DFT results

adsorbate-free Mo(110), reaction W(CO)6 → W(CO)5* + CO* (dissociative adsorption), cell cross-section 1.12 nm² parallel to the surface by r2SCAN+rVV10 => Bader atomic charge Q(Mo) of the reacting atom in the transition-state structure 0.40 e, Bader atomic charge Q(W) of the reacting atom in the transition-state structure 1.38 e, Bader atomic charge Q(C) of the reacting atom in the transition-state structure -0.11 e